First-principles data

Task: estimate the MACE-MPA-0 (machine-learned potential) result for a (001)-oriented surface of orthorhombic AlN3Sc2 (space group Immm) (9.2 Å slab).
Answer: E_surf 2.40 J/m^2

Q: What does LDA (VWN) give for a (100)-oriented surface of epsilon-Cu3Sn (space group Pmmn) (4.3 Å slab) (remark: doubtful: it includes the strain energy of another functional's geometry)?
A: The E_surf is 1.29 J/m^2.

Task: estimate the RPBE result for the (010) surface of PtNiGe2 (space group Pmn21) (5.6 Å film) (remark: doubtful: it includes the strain energy of another functional's geometry).
Answer: E_surf 1.21 J/m^2

Task: estimate the PBE result for the (110) surface of RuIr (space group P4/mmm) (5.7 Å film) (remark: doubtful: it includes the strain energy of another functional's geometry).
Answer: E_surf 3.09 J/m^2